DFT results

Formula, Space group, System, Method, Remark, Result
the reaction SiHCl3* → SiHCl2* + Cl* on Ru(0001), -, -, RPBE//rev-vdW-DF2, it probably has a faster way to split; the saddle is mainly another motion than the bond's breaking; further bonds break past the saddle, apparent activation energy relative to the gas-phase reactant 1.02 eV
copper (Cu), Fm-3m, substitutional V on the Cu site at the maximum of the generalized stacking fault energy (GSFE) curve for 1/6[11-2] slip on the (111) plane, RPBE on r²SCAN geometries, not checked against measurements, segregation energy at the site closest to the fault plane (negative = bound) -0.004 eV
CH3N(C)CH2CNCH2(ads) → CH3N(C)CH2CNCH(ads) + H(ads) on the Ni(111) surface, -, -, rev-vdW-DF2, -, r(C···H) of the scissile bond in the transition structure 1.65 angstrom; magnitude of the imaginary frequency at the transition state in the rigid-slab approximation 831 cm^-1; transition-state net Bader charge of the adsorbate -0.84 e; ZPE difference between transition state and initial state -0.16 eV
"SiO2(101) (α-cristobalite, 4.9 OCH3 nm⁻²)", -, -, r²SCAN on r²SCAN+rVV10 geometries, -, electronic contribution to the out-of-plane dielectric constant at a thin slab's midplane 2.2